hydroxylated wz-ZnO(0001) (5.6 μ-OH nm⁻²), Sn atom (in C2H7O3Sn; bonded to 3 O, and to 2 O of the surface) of the adsorbed product of the step O-Sn(OMe)3* + H2O → O-Sn(OH)(OMe)2* + MeOH (earlier: Sn(OMe)4 monomer binds at O-H and loses OMe as MeOH), adsorbed at a surface density of 0.92 × 10¹⁴ per cm² by PBEsol ΔSCF on r²SCAN+rVV10 geometries (remark: its lab check passed, but had no case like this; the slab has an unscreened polarization field; the slab's own field lowers the top's lines by roughly 0.2 eV against the substrate's; its calibration, in a metal, may not carry over; the product may have lower forms) → Sn 3d5/2 core ionization energy (relative to the vacuum level of the surface with no adsorbate, calibrated using one experimental peak) 489.51 eV
H/Si(100)-(2×1) with one H at each end of every dimer, reaction Si-H* + TaCl5 → Si-Cl* + TaHCl4 (ligand's swap with surface hydrogen), cell area 1.18 nm² by r²SCAN+rVV10 → length of the new silicon–chlorine bond in the reaction product 2.08 angstrom
α-quartz SiO2 (space group P3221), C on Si's site next to Zr on Si's site, charge +1, spin 1/2, about C1 symmetry, nucleus: O with 2 Si at 1.60 to 1.63 Å, 2.52 Å from the atom with the most spin by HSE06 hybrid DFT → a_iso(¹⁷O) -2.97 MHz, ¹⁷O anisotropic HFCC A_aniso (A∥ = A_iso + 2A_aniso) -11.6 MHz, quadrupolar coupling constant χ of oxygen-17 -4.99 MHz, asymmetry parameter of the electric-field-gradient (EFG) tensor 0.50, N↑ − N↓ in the atom's Voronoi cell 0.060 electrons, l = 0 projected spin population in the atom's PAW sphere 0.001 electrons
hexagonal La2O3, Ge-for-La substitution, N↑ − N↓ equivalent to 1 μB at q = 0 and 0 μB at q = -1, higher-lying local minimum at q = -1 by HSE06 hybrid DFT (remark: one charge is never the lowest (negative U); one vibration describes it poorly; the host also self-traps holes; such barriers missed their lab check, and real ones can be far lower) → classical activation energy for hole capture at charge -1, from the CC diagram 0.43 eV, Marcus barrier for hole capture in charge state -1 0.17 eV
hydrolytic cleavage of the germanium–oxygen bond of the GeO2 model compound Ge(OH)3-OGe(OH)3 by H2O in an aqueous medium, associative pathway in pure water, 4 extra explicit H2O by r²SCAN-D4/SMD//B3LYP-D4 (remark: this method missed its lab check; in ωB97M-V/SMD it lies below a neighboring minimum, so is no barrier from that side) → ΔG_TS1 relative to the sum of the isolated reactants (Ge–O bond making, T = 25 °C) 14.0 kJ/mol, ΔG(separated reactants → TS2) at 25 °C (H transfer) 19.4 kJ/mol, ΔG(TS3, H transfer) vs. separated reactants at 25 °C 22.6 kJ/mol, TS4 Gibbs energy ΔG referenced to the separate reactants at 25 °C (Ge–O bond rupture) 20.3 kJ/mol
HCHO(a) → CH2(a) + O(a) on Ir(111) precovered with 1.9 hexafluoroacetylacetonato ligands/nm², 1.61 nm² cell, hfac: hexafluoroacetylacetonate by harmonic transition-state theory on RPBE//rev-vdW-DF2 → log₁₀ of the forward rate constant k_f (s⁻¹) at 200 °C -1.0, log₁₀ of the forward rate constant k_f (s⁻¹) at 300 °C 1.5, log₁₀ of the forward rate constant k_f (s⁻¹) at 400 °C 3.3, log10 k_b (s⁻¹ per site, unit coverages) at 300 °C 0.2
glassy HfSiO4, reaction Si-O + HBr → Si-Br + H-O of one molecule with one Si-O bond, for one 1.61 Å Si–O bond chosen for a low-energy transition state, attacked Si bonded to 4 O, leaving O bonded to 1 Si and 1 Hf with a bond angle of 109° by PBE0-D3(BJ) on r²SCAN+rVV10 geometries (remark: barely checked against measurements; a learned potential made the glass; other bonds change too; probably about 0.2 eV too low, to judge by coupled cluster on molecules; the search is unsure in glasses with a metal; the molecule is no longer intact at the start; the attacked bond doesn't fully break; a higher saddle may lie on the way) → transition-state energy above the molecule's lowest state beside the bond 0.57 eV
beta-Ga2O3, Li–In defect pair (Li_{Ga}–In_{Ga}), charge -1, spin 1/2, on the Ga site with 4 O at a mean 1.84 Å and the Ga site with 6 O at a mean 2.00 Å, about C1 symmetry, nucleus: O with 3 Ga at 1.85 to 1.95 Å, 2.76 Å from the atom with the most spin by DD-PBE0 on HSE06 geometries → a_iso(¹⁷O) -3.24 MHz, ¹⁷O anisotropic HFCC A_aniso (A∥ = A_iso + 2A_aniso) -3.62 MHz, quadrupolar coupling constant χ of oxygen-17 7.07 MHz, N↑ − N↓ in the atom's Voronoi cell 0.017 electrons
aqueous cleavage of the Ge-O bond of GeH(GeH3)2-OH (a cluster model of germanium) by F⁻, 3 extra explicit H2O, [etchant] = 1 M, associative pathway by LC-ωPBE-D3(BJ)/SMD//B3LYP-D4 (remark: this method missed its lab check; the change with temperature is unreliable) → base-10 logarithm of the per-bond Eyring rate in s⁻¹ at 80 °C and an etchant concentration of 1 mol L⁻¹ -2.2
bond-breaking attack by aqueous F⁻ on the Si–O bond of the Ga-silicate model cluster Si(OH)3–OGa(OH)2(H2O), 3 extra explicit H2O, [etchant] = 1 M, associative pathway by r²SCAN-D4/SMD//B3LYP-D4 (remark: this method missed its lab check; the change with temperature is unreliable; a lower path may exist; the metal has fewer neighbors than in many solids, so may react far more easily than its film; the metal may hold too few waters; forms with a further bridge, which can be much lower, were left out) → base-10 logarithm of the per-bond Eyring rate in s⁻¹ at 80 °C and an etchant concentration of 1 mol L⁻¹ 3.0
O vacancy in the vicinity of the a-SiO2/a-ZrO2 interface, 4.7 Å from interface 2 in a-ZrO2, coordinated by 2 Zr by r2SCAN meta-GGA (remark: one site in one model; the glass itself may hold the carrier; includes a wider rearrangement of the stack; not converged with the cell's size; an unsure charge correction; a lower structure may be missing; the same calculation in HSE06 missed its lab check) → (+2/0) charge transition level above the VBM of amorphous ZrO2 3.69 eV
a-HfO2 between two W(110) contacts (6.2 extra O/nm²), O atom (bonded to 4 Hf at 2.08 to 2.50 Å; 2.6 Å from the defect's centre; 3.7 Å into the amorphous HfO2 from the electrode's outer plane) at interstitial O (1.4 Å outside the electrode's outer plane) in a stack by LAK ΔSCF on r²SCAN geometries (remark: atoms' shifts narrowly missed their lab check; one small model of the interface; the stack has a lower, rebuilt form; the shift's zero is unsure by a few tenths of an eV) → O 1s BE shift (reference: mean peak position in defect-free amorphous HfO2, 3–5.5 Å from the metal) 0.24 eV